uncovered Mo(110) vs. NH₂/NH-terminated amorphous Si₃N₄ (4.3 and 4.3 per nm² respectively), initial uptake of bis(tert-butylimido)bis(dimethylamido)molybdenum after the inhibitor bis(dimethylamino)dimethylsilane (100 Pa; a layer with a one-molecule gap in each cell wherever it stays), gas-phase precursor at a pressure of 10 Pa
functional: transition-state theory on optB88-vdW//r2SCAN+rVV10 (no better than guessing on published processes)
remark: r2SCAN+rVV10 missed its lab check on sticking probabilities; first steps on ideal surfaces, not a film's selectivity; one patch of a glass that a learned potential made; the limits are for a further step that takes 1 s or no time; the slab has a lower form; this approach missed its lab check on selectivity; uptake on Mo(110) is rough
lower limit of log_10[R_uptake(Mo(110))/R_uptake(Si₃N₄)] at 250 °C: -0.2
lower limit of log_10[R_uptake(Mo(110))/R_uptake(Si₃N₄)] at 350 °C: -2.4
upper limit of the log10 uptake-rate ratio Mo(110)/Si₃N₄ at 250 °C: 4.0
upper limit of the log10 uptake-rate ratio Mo(110)/Si₃N₄ at 350 °C: 4.7